Simulation summary

r²SCAN gives an O atom (bonded to 2 Ga and 1 Zn; 3.09 Å from the defect) at an O vacancy with one H 2.8 Å away (charge -1; as H on metal; the missing O was bonded to 3 Ga; the metals nearest to the vacant site are Ga at 1.5 Å, Ga at 1.6 Å, Ga at 2.5 Å, Zn at 3.3 Å and Zn at 3.7 Å) in amorphous oxide of Ga and Zn in the atomic ratio 1:2 (remark: such values missed their lab check; a learned potential made the glass; metals trap two of the electrons, and in HSE06 such forms are almost never as stable as charge +1; the sign means little, as η is near 1) a quadrupole coupling C_Q of ¹⁷O of 4.76 MHz and a field-gradient asymmetry η of 0.94. LAK on r2SCAN geometries gives an O atom (bonded to 3 In and 1 Ga; 3.18 Å from the defect) at interstitial H (charge -1; as H on metal; nearest metals Zn at 1.6 Å, In at 2.4 Å, Ga at 2.9 Å, In at 3.0 Å and In at 3.0 Å) in a-InGaZnO (In:Ga:Zn = 4:1:1) (remark: such values missed their lab check; a learned potential made the glass; usually not the lowest form at this charge) a quadrupole coupling C_Q of ¹⁷O of 2.34 MHz. r²SCAN predicts that an O atom (bonded to 1 In and 2 Ga; 3.70 Å from the defect) at interstitial H (charge -1; as a hydroxyl; nearest metals Ga at 2.5 Å, Ga at 2.6 Å, In at 2.8 Å, Ga at 2.8 Å and Ga at 3.6 Å) in a-InGaZnO (In:Ga:Zn = 1:4:1) (remark: such values missed their lab check; a learned potential made the glass; metals trap two of the electrons, and in HSE06 such forms are almost never as stable as charge +1) has a quadrupole coupling C_Q of ¹⁷O of 3.46 MHz and a field-gradient asymmetry η of 0.42. r²SCAN predicts that an O atom (bonded to 2 Ga and 1 Zn; 3.23 Å from the defect) at an O vacancy (charge 0; the missing O was bonded to 2 Ga and 1 Zn; nearest metals Zn at 1.5 Å, Ga at 1.6 Å, Ga at 1.8 Å, Ga at 3.1 Å and Ga at 3.3 Å) in amorphous oxide of Ga and Zn in the atomic ratio 2:1 (remark: such values missed their lab check; a learned potential made the glass) has a quadrupole coupling C_Q of ¹⁷O of 5.03 MHz and a field-gradient asymmetry η of 0.72. HSE06 on r2SCAN geometries gives an O atom (bonded to 2 In and 1 Ga at 1.82 to 2.16 Å) in a-InGaZnO (In:Ga:Zn = 3:2:1) (quenched structure 6, no defects) (remark: such values missed their lab check; a learned potential made the glass) a quadrupole coupling C_Q of ¹⁷O of 4.96 MHz. HSE06 on r2SCAN geometries predicts that an O atom (bonded to 4 Zn; 2.92 Å from the defect) at an O vacancy with one H 2.3 Å away (charge -1; as H on metal; the missing O was bonded to 2 Ga and 1 Zn; the metals nearest to the vacant site are Ga at 1.6 Å, Ga at 1.8 Å, Zn at 2.5 Å, Zn at 2.9 Å and Zn at 3.3 Å) in amorphous oxide of Ga and Zn in the atomic ratio 1:5 (remark: such values missed their lab check; a learned potential made the glass; metals trap two of the electrons, and in HSE06 such forms are almost never as stable as charge +1) has a quadrupole coupling C_Q of ¹⁷O of 2.60 MHz. LAK on r2SCAN geometries predicts that an O atom (bonded to 1 Ga and 2 Zn; 2.84 Å from the defect) at an O vacancy holding two H (charge 0; as two H on metals; the missing O was bonded to 2 Ga and 1 Zn; nearest metals Ga at 1.8 Å, Ga at 1.9 Å, Zn at 2.4 Å, Zn at 2.6 Å and Ga at 3.4 Å) in amorphous oxide of Ga and Zn in the atomic ratio 1:1 (remark: such values missed their lab check; a learned potential made the glass; includes a lasting rearrangement of the glass; the sign means little, as η is near 1) has a quadrupole coupling C_Q of ¹⁷O of -4.11 MHz. LAK on r2SCAN geometries predicts that an O atom (bonded to 1 Ga and 2 Zn; 2.86 Å from the defect) at an O vacancy holding two H (charge 0; as two H on metals; the missing O was bonded to 1 In, 1 Ga and 2 Zn; nearest metals Ga at 1.8 Å, Zn at 2.1 Å, In at 2.4 Å, Zn at 2.6 Å and Ga at 3.3 Å) in a-InGaZnO (In:Ga:Zn = 1:1:4) (remark: such values missed their lab check; a learned potential made the glass) has a quadrupole coupling C_Q of ¹⁷O of 5.32 MHz. HSE06 on r2SCAN geometries predicts that an O atom (bonded to 4 Zn; 2.63 Å from the defect) at an O vacancy holding one H (charge +1; as H on metal; the missing O was bonded to 2 In and 2 Zn; nearest metals Zn at 1.7 Å, In at 2.0 Å, In at 2.6 Å, Zn at 2.8 Å and Zn at 3.0 Å) in a-InGaZnO (In:Ga:Zn = 5:1:6) (remark: such values missed their lab check; a learned potential made the glass) has a quadrupole coupling C_Q of ¹⁷O of -2.40 MHz. LAK on r2SCAN geometries gives an O atom (bonded to 4 Zn; 3.34 Å from the defect) at an O vacancy (charge 0; the missing O was bonded to 1 In and 3 Zn; nearest metals Zn at 1.7 Å, In at 1.8 Å, Zn at 2.1 Å, Zn at 2.2 Å and Zn at 3.2 Å) in amorphous oxide of In and Zn in the atomic ratio 1:5 (remark: such values missed their lab check; a learned potential made the glass; includes a lasting rearrangement of the glass; the sign means little, as η is near 1) a quadrupole coupling C_Q of ¹⁷O of 3.09 MHz. HSE06 on r2SCAN geometries gives an O atom (bonded to 4 Ga; to 3 Ga without the defect; 3.77 Å from the defect) at interstitial H (charge -1; as H on metal; nearest metals Ga at 1.6 Å, Ga at 1.8 Å, Ga at 2.8 Å, Ga at 2.9 Å and Ga at 3.0 Å) in amorphous Ga2O3 (remark: such values missed their lab check; a learned potential made the glass; usually not the lowest form at this charge) a quadrupole coupling C_Q of ¹⁷O of -1.73 MHz. HSE06 on r2SCAN geometries gives an O atom (bonded to 3 In and 1 Ga at 1.90 to 2.39 Å) in amorphous oxide of In and Ga in the atomic ratio 3:1 (quenched structure 8, no defects) (remark: such values missed their lab check; a learned potential made the glass) a quadrupole coupling C_Q of ¹⁷O of 2.58 MHz. LAK on r2SCAN geometries gives an O atom (bonded to 2 In and 2 Ga; 3.28 Å from the defect) at an O vacancy (charge 0; the missing O was bonded to 3 Ga; nearest metals Ga at 1.4 Å, Ga at 1.8 Å, Ga at 2.2 Å, Ga at 3.4 Å and Ga at 3.4 Å) in amorphous oxide of In and Ga in the atomic ratio 1:5 (remark: such values missed their lab check; a learned potential made the glass) a quadrupole coupling C_Q of ¹⁷O of -2.07 MHz. LAK on r2SCAN geometries gives an O atom (bonded to 2 In and 1 Ga; 3.49 Å from the defect) at interstitial H (charge +1; as a hydroxyl; nearest metals Ga at 2.5 Å, Ga at 2.6 Å, Ga at 2.8 Å, Ga at 2.9 Å and In at 3.1 Å) in amorphous oxide of In and Ga in the atomic ratio 1:2 (remark: such values missed their lab check; a learned potential made the glass; includes a lasting rearrangement of the glass) a quadrupole coupling C_Q of ¹⁷O of 5.86 MHz. HSE06 on r2SCAN geometries gives an O atom (bonded to 3 Ga at 1.85 to 1.93 Å) in a-InGaZnO (In:Ga:Zn = 1:3:6) (quenched structure 7, no defects) (remark: such values missed their lab check; a learned potential made the glass) a quadrupole coupling C_Q of ¹⁷O of 5.69 MHz. HSE06 on r2SCAN geometries gives an O atom (bonded to 4 In; 3.58 Å from the defect) at an O vacancy with one H 3.3 Å away (charge -1; as H on metal; the missing O was bonded to 2 Ga and 1 Zn; the metals nearest to the vacant site are Ga at 1.6 Å, In at 2.0 Å, Ga at 2.2 Å, Zn at 3.3 Å and In at 3.7 Å) in amorphous In-Ga-Zn oxide (In:Ga:Zn = 10:1:1) (remark: such values missed their lab check; a learned potential made the glass; it may ionize in a larger cell; metals trap two of the electrons, and in HSE06 such forms are almost never as stable as charge +1; includes a lasting rearrangement of the glass) a quadrupole coupling C_Q of ¹⁷O of -2.03 MHz. r²SCAN gives an O atom (bonded to 2 In and 2 Zn; 3.64 Å from the defect) at an O vacancy holding two H (charge 0; as two H on metals; the missing O was bonded to 2 In, 1 Ga and 1 Zn; nearest metals In at 2.0 Å, In at 2.2 Å, Ga at 2.3 Å, Zn at 2.8 Å and Ga at 3.3 Å) in amorphous In-Ga-Zn oxide (In:Ga:Zn = 3:1:2) (remark: such values missed their lab check; a learned potential made the glass; includes a lasting rearrangement of the glass) a quadrupole coupling C_Q of ¹⁷O of 1.54 MHz and a field-gradient asymmetry η of 0.77. r²SCAN gives an O atom (bonded to 1 In, 1 Ga and 2 Zn; 3.19 Å from the defect) at an O vacancy holding one H (charge +1; as H on metal; the missing O was bonded to 3 In and 1 Zn; nearest metals In at 2.0 Å, Zn at 2.3 Å, In at 2.4 Å, In at 2.5 Å and Zn at 2.8 Å) in a-InGaZnO (In:Ga:Zn = 2:1:3) (remark: such values missed their lab check; a learned potential made the glass; the sign means little, as η is near 1) a quadrupole coupling C_Q of ¹⁷O of 2.96 MHz and a field-gradient asymmetry η of 0.97. HSE06 on r2SCAN geometries predicts that an O atom (bonded to 2 In and 2 Ga; 3.75 Å from the defect) at an O vacancy (charge +2; the missing O was bonded to 1 In and 3 Ga; nearest metals In at 2.0 Å, Ga at 2.3 Å, Ga at 2.3 Å, Ga at 2.6 Å and Ga at 3.4 Å) in a-InGaZnO (In:Ga:Zn = 1:2:1) (remark: such values missed their lab check; a learned potential made the glass; includes a lasting rearrangement of the glass) has a quadrupole coupling C_Q of ¹⁷O of 2.42 MHz. r²SCAN gives an O atom (bonded to 2 Ga; to 3 Ga without the defect; 2.06 Å from the defect) at an O vacancy (charge +2; the missing O was bonded to 4 Ga; nearest metals Ga at 2.0 Å, Ga at 2.1 Å, Ga at 2.3 Å, Ga at 2.4 Å and Ga at 3.6 Å) in amorphous oxide of Ga and Zn in the atomic ratio 5:1 (remark: such values missed their lab check; a learned potential made the glass) a quadrupole coupling C_Q of ¹⁷O of -5.67 MHz and a field-gradient asymmetry η of 0.62. HSE06 on r2SCAN geometries gives an O atom (bonded to 1 In and 3 Zn at 1.88 to 2.27 Å) in a-InGaZnO (In:Ga:Zn = 1:1:2) (quenched structure 7, no defects) (remark: such values missed their lab check; a learned potential made the glass) a quadrupole coupling C_Q of ¹⁷O of 2.57 MHz. LAK on r2SCAN geometries predicts that an O atom (bonded to 3 Ga; 2.56 Å from the defect) at an O vacancy holding one H (charge -1; as H on metal; the missing O was bonded to 1 In and 2 Ga; nearest metals Ga at 1.7 Å, In at 1.8 Å, Ga at 2.1 Å, Ga at 3.0 Å and Ga at 3.5 Å) in a-InGaZnO (In:Ga:Zn = 2:3:1) (remark: such values missed their lab check; a learned potential made the glass; the structure isn't a minimum in HSE06; metals trap two of the electrons, and in HSE06 such forms are almost never as stable as charge +1; includes a lasting rearrangement of the glass) has a quadrupole coupling C_Q of ¹⁷O of 4.47 MHz. HSE06 on r2SCAN geometries predicts that an O atom (bonded to 2 In, 1 Ga and 1 Zn at 1.94 to 2.21 Å) in a-InGaZnO (In:Ga:Zn = 3:1:1) (quenched structure 5, no defects) (remark: such values missed their lab check; a learned potential made the glass; the sign means little, as η is near 1) has a quadrupole coupling C_Q of ¹⁷O of -1.71 MHz. HSE06 on r2SCAN geometries gives an O atom (bonded to 1 In, 1 Ga and 2 Zn; 3.17 Å from the defect) at an O vacancy with one H 4.2 Å away (charge -1; as H on metal; the missing O was bonded to 2 In and 1 Zn; the metals nearest to the vacant site are In at 1.6 Å, In at 1.8 Å, Zn at 2.2 Å, Zn at 2.6 Å and In at 3.4 Å) in low-density amorphous structure of InGaZnO4 at 5.24 grams per cubic centimetre (remark: such values missed their lab check; a learned potential made the glass; metals trap two of the electrons, and in HSE06 such forms are almost never as stable as charge +1) a quadrupole coupling C_Q of ¹⁷O of 3.26 MHz.